{"formula": "Ge3Si6C", "sg": "Cm", "case": "-3% strain applied along the [001] axis", "xc": "r²SCAN+rVV10", "mean atomic volume [A^3/atom]": 18.3}
{"formula": "KCaYF6", "sg": "P-6", "xc": "mBEEF", "formation energy from the elements [eV/atom]": -4.06}
{"formula": "Ti4AuAsO2", "sg": "P-6m2", "xc": "r²SCAN+rVV10", "mean density of states in a window of roughly ±0.2 eV centred on E_F [states/eV per atom]": 0.439}
{"formula": "CdPbBr2I2", "sg": "C2/m", "xc": "DFT (LDA)", "minimum optical phonon frequency ω_min at the Γ point (imaginary modes negative) [1/cm]": 32.68}
{"formula": "Sc2SbSe", "sg": "P-6m2", "xc": "DFT (r2SCAN)", "mean atomic volume [A^3/atom]": 23.4}
{"formula": "SrBaH3Br", "sg": "C2/m", "xc": "DFT (r2SCAN)", "static dielectric constant κ": 11.3}
{"formula": "Al3P2As", "sg": "P3m1", "case": "at 2 GPa", "xc": "HSE06+BSE", "589 nm refractive index with excitonic contributions included": 3.155}
{"formula": "Y2Ir2Cu", "sg": "Immm", "xc": "DFT (LDA)", "remark": "doubtful: it includes the strain energy of another functional's geometry", "formation energy from the elements [eV/atom]": -0.63}
{"formula": "Ga2In2N3Sb", "sg": "R3m", "xc": "hybrid DFT (HSE06)", "formation energy from the elements [eV/atom]": 0.15}
{"formula": "AlInTe2", "sg": "R-3m", "xc": "DFT (r2SCAN)", "mean atomic volume [A^3/atom]": 28.7}
{"formula": "AlGa3P2As2", "sg": "Pmm2", "xc": "hybrid DFT (HSE06)", "mean atomic volume [A^3/atom]": 21.6}
{"formula": "AgY2Mg", "sg": "P4/mmm", "xc": "DFT (PBEsol)", "remark": "without LO-TO splitting", "highest Γ-point phonon frequency [1/cm]": 230}